First-principles data

| Crystal | Symmetry | lab value | Theory | Formation enthalpy [eV per atom] |
|---|---|---|---|---|
| orthorhombic BeCH4Br2 | Pbcm, #57 | - | r²SCAN+D3 | -0.58 |
| BaIn4P4 | P-3m1 | - | DFT (r2SCAN) | -0.56 |
| monoclinic IKO3 | Cm, #8 | IKO3 (P1): formation enthalpy = -119.5 kcal/mol (single crystal, 298 K) | DFT (r2SCAN) | -0.99 |
| monoclinic Hg2O8Te2W | C2/c, #15 | - | hybrid DFT (HSE06) | -1.13 |
| rhombohedral CuOSc3 | R-3c, #167 | - | r²SCAN+rVV10 | -1.50 |
| LiNi4Sn4Ge | P3m1 | - | DFT (r2SCAN) | -0.20 |
| hexagonal BN6P3 | P63/m, #176 | - | DFT (r2SCAN) | -0.24 |
| tetragonal BeGa2S4 | I-4, #82 | - | DFT (r2SCAN) | -0.94 |
| trigonal AuLiMnTe2 | P3m1, #156 | - | r²SCAN+rVV10 | -0.52 |
| rhombohedral C3Ca3CoN3 | R-3c, #167 | - | DFT (r2SCAN) | -0.63 |
| rhombohedral CoGaO3 | R-3, #148 | - | r²SCAN+U | -1.65 |
| SrIr2Al | R-3m | - | DFT (r2SCAN) | -0.60 |
| LuSCl | Pbcn | - | r²SCAN+rVV10 | -2.44 |
| ThTc3C | Pm-3m | - | DFT-PBEsol | -0.07 |
| rhombohedral Ca3K2Na7O4 | R-3m, #166 | - | DFT (r2SCAN) | -1.35 |
| orthorhombic O6SbSnY | Pna21, #33 | - | hybrid DFT (HSE06) | -2.20 |
| NaLiTe2O6 | R3 | - | DFT (r2SCAN) | -1.35 |
| β-tin-type InSb | - | InSb (cubic, F-43m): formation enthalpy = -30.5 kJ/mol (298 K) | r²SCAN+rVV10 | -0.04 |
| tetragonal Cu10KSe2 | P4/mmm, #123 | - | DFT (r2SCAN) | -0.21 |
| cubic Hg8KNi | Fm-3m, #225 | - | DFT (r2SCAN) | -0.01 |
| monoclinic CuF5Mg | C2/c, #15 | - | DFT (r2SCAN) | -2.49 |
| triclinic H4InNaO4 | P1, #1 | - | DFT (r2SCAN) | -1.38 |
| cubic MoZn3 | Pm-3m, #221 | - | DFT (r2SCAN) | -0.08 |
| cubic AsBa2LuO6 | Fm-3m, #225 | - | hybrid DFT (HSE06) | -2.65 |
| tetragonal N2SrTi | P4/nmm, #129 | - | DFT (r2SCAN) | -1.61 |
| orthorhombic Ca2Sn | - | - | DFT (r2SCAN) | -0.77 |
| orthorhombic LuNbO6Ti | Imm2, #44 | - | hybrid DFT (HSE06) | -2.94 |
| beta-NOTa | - | - | DFT (r2SCAN) | -2.18 |
| tetragonal CsPd4Si4 | I4/m, #87 | - | r²SCAN+rVV10 | -0.46 |
| Li3MoF6 | P21/c | - | r²SCAN+U | -3.01 |
| tetragonal ordered Sr0.5Ca0.5O | I41/amd, #141 | - | hybrid DFT (HSE06) | -2.85 |
| rhombohedral O3SnSr | R-3c, #167 | - | DFT (r2SCAN) | -2.48 |